Computed values

1. missing O atom with 2 H atoms added, near the boundary of amorphous HfO2 on amorphous InGaZnO4, 6.3 Å into the a-InGaZnO4 from interface 1: HSE06 hybrid DFT (remark: one site in one model; the glass itself may hold the carrier; the passivant doesn't stay bonded at the defect; a nearby site is lower; a lower state of another sort isn't counted; includes a wider rearrangement of the stack; this method missed its lab check) defect level (+4/+2) above EV of a-InGaZnO4 2.48 eV
2. interstitial-type H defect near the boundary of non-crystalline SiO2 on non-crystalline InGaZnO4, depth of 6.0 Å in amorphous InGaZnO4 from interface 2, 1 O neighbor(s) in charge state +1, 1 In and 1 Zn neighbor(s) in charge state -1: TASK (remark: one site in one model; one charge is only metastable; the glass itself may hold the carrier; not converged with the cell's size; the same calculation in HSE06 missed its lab check) defect level (+1/-1) above EV of a-InGaZnO4 2.78 eV
3. defect complex of an oxygen vacancy and an added sulfur atom near the a-Al2O3/a-InGaZnO4 heterointerface, 1.2 Å into the a-Al2O3 from interface 1: r2SCAN meta-GGA (remark: one site in one model; one charge is only metastable; the glass itself may hold the carrier; the same calculation in HSE06 missed its lab check) defect level (+2/0) above EV of a-InGaZnO4 0.28 eV, defect level (+1/0) above EV of a-InGaZnO4 0.05 eV